First-principles data

crystal, space group, system, observed, theory, remark, effective mass of electrons [mₑ]
C12H8AgN5Se3, C2, -, -, HSE06+D3(BJ), doubtful, 0.79
In4AlP3SbAs, Cc, "P1-ordered, unlike-pair fraction 100%", -, r²SCAN, -, 0.07
HgPbS2, P-4m2, -, -, PBEsol, -, 0.26
Mg2Zn4S5Te, P3, -, -, r²SCAN, -, 0.20
Cs2TlAs, Amm2, -, -, r²SCAN, -, 0.68
C2H2N2S, Pnma, -, -, LDA, -, 1.71
La2Te2S, R-3m, "(0001) plane strained biaxially by +3%, remaining dimensions unchanged", -, rev-vdW-DF2, -, 0.71
Mg2Zn3Se5, Imm2, constrained to the Mg2Zn3S5 lattice, -, PBEsol, -, 0.15
Ca2CN2H2, P-3m1, -, -, r²SCAN, -, 0.87
KBe4As3, P4/mmm, -, -, r²SCAN+SOC, -, 0.40
B2NP, Pmn21, -, -, sX-LDA, doubtful, 0.63
Al2MoO6, P-31m, -, -, r²SCAN, -, 1.95
ScAg3As2O8, C2/m, -, -, r²SCAN, -, 0.38
C8H6S2, P2_1/c, -0.75% strain applied along the [001] axis, -, rVV10, -, 2.67
MgZn4S4Te, I-4m2, constrained to the MgCd4S4Te lattice, -, TASK, -, 0.23
C7H8N2O2, P-1, -, -, vdW-DF2, doubtful, 6.88
CsKPH5, Cm, -, -, SCAN, doubtful, 0.81
NaAlCr2O8, C2/m, -, -, r²SCAN, -, 2.60
CO2, Pa-3, +3% strain applied along the [110] axis, -, rev-vdW-DF2, -, 0.72
wurtzite GaAs, -, -, "GaAs (zincblende, F-43m): electron mass 0.068 m_e", HSE06, -, 0.06
In4GaSb5, I-4, -, -, mBJ, -, 0.02
WO3, P4/nmm, -, "WO3 (P21/c): electron mass 0.9 m_e (298 K, approximate value)", HSE06, doubtful, 0.28
POF, P2_1, "uniaxial [001] strain of +3.6%, laterally clamped", -, SG4, -, 1.55
BTe, Fmm2, sheared by +3.38% between the [010] and [100] axes, -, GLLB-SC, doubtful, 0.31
C4Cl4S3, P-1, -, -, r²SCAN+D3(BJ), doubtful, 2.16
Bi2ScS4I, C2/m, -, -, PBEsol, doubtful, 0.81
hexagonal delafossite ScCuO2, -, +0.75% strain applied along the [0001] axis, -, PBEsol, -, 1.05
C14H12N2Se4, P-1, at p = 2 GPa, -, r²SCAN+D3(BJ), doubtful, 0.82
LiLa2AuO2Te2, P-4m2, on the lattice of LiLa2AuO2Se2, -, TM, -, 0.40
In2SeS, -, two-dimensional crystal, -, GLLB-SC, -, 0.24
In2CS, P-4m2, -, -, rMGGAC, -, 0.27
Sc3Ga2Al3P8, Cmm2, -1.6% biaxial strain in the (001) plane, -, LDA, -, 0.32